First-principles data

When the 90° Shockley partial on (0001) in hexagonal gallium mononitride (space group P6_3mc, No. 186) (Burgers vector b = 1/3⟨1-100⟩, dislocation line ∥ ⟨11-20⟩, glide plane (0001), most stable core found, periodic dipole array, core–core distance 15 Å) is calculated with r²SCAN (remark: not checked against measurements), the smallest Ga-N bond distance at the Ga core is 1.86 Å, the largest Ga–N bond distance at the Ga core is 2.12 Å and the Ga-Ga bond length at the Ga core is 2.62 Å.